First-principles data

Within HSE, Sn₂RbKS₂O in C2/m (remark: doubtful: the cell and its end members may not have kept one structure) is found to have an energy of mixing from KRbSn2O3 and KRbSn2S3 in the R-3m structure of -6.826 meV/atom.